Within r2SCAN on r2SCAN+rVV10 geometries, a surface C atom (bonded to 3 H, and to O of the adsorbate; 0.1 Å below the adsorbate-free surface's top heavy atom) beside reacted H2O2 (split into OH (on Si) and CH4O (with CH3 from the slab, with no bond to the surface)) on amorphous SiO<sub>2</sub> with 4.1 Si-CH<sub>3</sub> groups/nm² (0.69 nm⁻² coverage) (remark: one small patch, and a learned potential made the glass; other products may be lower) is found to have a Bader charge of C (ground state) of 0.46 e and a Bader charge of C (with the core hole, counting its charge) of -0.57 e.